Computed values

crystal & space group & method & result \\
\hline
orthorhombic Ca₅Sb₂As & Pnma & r2SCAN+rVV10 & nearest neighbours (Ca–As) 2.92 Å; nearest neighbours (Ca–Sb) 3.20 Å \\
triclinic mercury chromium fluoride (HgCrF₆) & P1̄ & r2SCAN+U & nearest neighbours (Cr–F) 1.80 Å; nearest neighbours (Hg–F) 2.18 Å \\
monoclinic Ca₈P₂N₃ & C2/m & r²SCAN & nearest neighbours (Ca–N) 2.39 Å; nearest neighbours (Ca–P) 2.86 Å \\
orthorhombic La₄SbN₂ & Cmcm & r²SCAN & nearest neighbours (La–N) 2.46 Å; nearest neighbours (La–Sb) 3.18 Å \\
tetragonal Hf-Bi compound Hf₂Bi & I4/mmm & r²SCAN & nearest neighbours (Hf–Bi) 3.10 Å \\
tetragonal uranium iron silicide (UFe₅Si₃) & P4/mmm & r²SCAN & nearest neighbours (Fe–Si) 2.34 Å; nearest neighbours (Fe–Fe) 2.46 Å; nearest neighbours (U–Si) 3.03 Å \\
monoclinic cesium bismuth fluoride (Cs₃BiF₇) & Cm & r²SCAN & nearest neighbours (Bi–F) 2.17 Å; nearest neighbours (Cs–F) 2.88 Å \\
orthorhombic Ba-Au-Ga compound Ba₆Au₂Ga & Fmmm & r2SCAN+rVV10 & nearest neighbours (Ba–Au) 3.38 Å; nearest neighbours (Ba–Ga) 3.43 Å \\
monoclinic calcium aluminum oxide (Ca₆Al₂O) & C2/m & r²SCAN & nearest neighbours (Ca–O) 2.33 Å; nearest neighbours (Ca–Al) 3.22 Å \\
tetragonal RaFeCm₂S₅ & I4cm & r²SCAN & nearest neighbours (Fe–S) 2.25 Å; nearest neighbours (Cm–S) 2.76 Å; nearest neighbours (Ra–S) 3.39 Å \\
trigonal barium neptunium rhenium nitride (Ba₃NpRe₂N₈) & P3̄m1 & r²SCAN & nearest neighbours (Re–N) 1.75 Å; nearest neighbours (Np–N) 2.31 Å; nearest neighbours (Ba–N) 2.58 Å \\
GeNbSe4 & P21 & r2SCAN+rVV10 & nearest neighbours (Se–Se) 2.29 Å; nearest neighbours (Ge–Se) 2.42 Å; nearest neighbours (Nb–Se) 2.62 Å \\
triclinic cesium chromium vanadium selenide (CsCr₄VSe₈) & P1̄ & r²SCAN & nearest neighbours (Cr–Se) 2.49 Å; nearest neighbours (V–Se) 2.54 Å; nearest neighbours (Cs–Se) 3.60 Å \\
monoclinic potassium neptunium oxide (K₃Np₂O₇) & C2 & r²SCAN & nearest neighbours (Np–O) 1.92 Å; nearest neighbours (K–O) 2.65 Å \\
cubic francium cobalt chloride (Fr₂CoCl₆) & Fm3̄m & r2SCAN+U+rVV10 & nearest neighbours (Co–Cl) 2.27 Å; nearest neighbours (Fr–Cl) 3.63 Å \\
orthorhombic Y₄C₂P & Cmcm & r²SCAN & nearest neighbours (Y–C) 2.42 Å; nearest neighbours (Y–P) 2.79 Å \\